Calculated properties

Compound  Space group  Case  Functional  Remark  Result
adsorbed layer of C atoms on Al-terminated Al3Ta(110)  -  cell cross-section 1.4 nm^2  rev-vdW-DF2  the surface itself rearranges  surface work function at 9.3 adsorbates/nm² 3.86 eV; surface work function at 10.0 adsorbates/nm² 4.34 eV
tungsten  #229  [110] compression with full transverse and shear relaxation  r2SCAN  -  effective elastic modulus of the slowest sound wave at a compressive strain of 10% 41.5 GPa
iodine abstraction by the Si-terminated NiSi2(111) surface (SiI2N(C(CH3)(NCH(CH3)2))(CH(CH3)2)* → SiIN(C(CH3)(NCH(CH3)2))(CH(CH3)2)* + I*)  -  -  harmonic transition-state theory on RPBE//rev-vdW-DF2  -  200 °C forward rate constant, log10(k/s⁻¹) 7.9; 300 °C forward rate constant, log10(k/s⁻¹) 8.7; 400 °C forward rate constant, log10(k/s⁻¹) 9.3; 300 °C reverse rate constant per site at unit coverages, log10(k/s⁻¹) 2.8
bare Ru(0001)  -  bis(cyclopentadienyl)ruthenium adsorbed on a full inhibitor layer of butylphosphonic acid (bound by BuPO3H2 → PC4H10O3* + ½ H2; 5.7 per nm²), 1.57 nm² cell  transition-state theory on r²SCAN+rVV10  not checked against measurements; the reference layer relaxed to a lower form; with estimated vibrations  Arrhenius desorption activation energy of the intact molecule at 250 °C 0.56 eV; base-10 logarithm of the Arrhenius A factor for non-dissociative desorption in s⁻¹ at 250 °C 16.3; log10[k_des,mol (s⁻¹)] at 150 °C 9.6; log10[k_des,mol (s⁻¹)] at 250 °C 10.9; log10[k_des,mol (s⁻¹)] at 350 °C 11.8